Calculated properties

With rev-vdW-DF2, we obtain for a (100)-oriented surface of orthorhombic Sr₂HfS₄ (Pbam, No. 55) (10.9 Å thick) a theoretical E_gap of 1.34 eV.

Calculations on a (010)-oriented surface of monoclinic BaAgF₆ (C2/m, No. 12) (11.5 Å thick) with DFT-r2SCAN yield a theoretical E_gap of 0.00 eV.

With BEEF-vdW, we obtain for monoclinic Zr₆N₅O (C2/m, No. 12) a theoretical E_gap of 0.00 eV.

Calculations on cubic IrRhZnSn (F4̄3m, No. 216) with DFT-HSE06 yield a theoretical E_gap of 0.00 eV.

With DFT-HSE06, we obtain for orthorhombic Hf₃Se (Cmcm, No. 63) a theoretical E_gap of 0.00 eV.

With DFT-HSE06, we obtain for a (001) film of ScTiIr (about 8 Å thick (on the ordered crystal's own axes), with Zr for the outermost Sc) a theoretical E_gap of 0.00 eV.

Calculations on monoclinic RhSeSO₈ (Cm, No. 8) with r2SCAN-L yield a theoretical E_gap of 0.00 eV.

With DFT-HSE06, we obtain for A15 molybdenum a theoretical E_gap of 0.00 eV. Measurements on Mo (Im-3m) find a band gap of 0 eV (a metal, no gap).

Calculations on CoCl3 (R-3) with rev-vdW-DF2 yield a theoretical E_gap of 1.04 eV.

With GLLB-SC, we obtain for Tl2HgSiSe4 (I-42m) a theoretical E_gap of 1.97 eV.

Calculations on hexagonal Zr₁₂Ir₂Te₃Se (P6̄, No. 174) with SOGGA yield a theoretical E_gap of 0.00 eV.

With DFT (LDA), we obtain for a (112̄0)-oriented surface of hexagonal InVSe₂ (P6̄m2, No. 187) (8.2 Å thick) a theoretical E_gap of 0.00 eV.

With DFT (LDA), we obtain for a (010)-oriented surface of monoclinic Bi₂InS₄Cl (C2/m, No. 12) (5.8 Å thick) a theoretical E_gap of 1.11 eV.

With rev-vdW-DF2, we obtain for a 2D form of rhombohedral Hf₃TiSe₈ (R3̄m, No. 166) (2L) (remark: doubtful: the gap is so narrow that the bands may be crossed or inverted) a theoretical E_gap of 0.02 eV.

Calculations on orthorhombic RbCO₂ (Pbam, No. 55) with DFT-HSE06 yield a theoretical E_gap of 4.69 eV.

With TASK, we obtain for a (110)-oriented surface of tetragonal In₂GeS (I4̄2d, No. 122) (6.3 Å thick) a theoretical E_gap of 1.26 eV.